When TiTaSi4 (F222) is calculated with revPBE, the density of states within about 0.2 eV of the Fermi level is 0.262 states/eV per atom. When Mg₂SnTiO₆ (P4mm) is calculated with GGA-PBE, the lowest optical phonon at the zone centre (negative if imaginary) is -92.78 cm⁻¹, the mean electronic relative permittivity is 3.851, the long-wavelength refractive index (mean over directions) is 1.962 and the birefringence (extraordinary less ordinary index) is -0.028.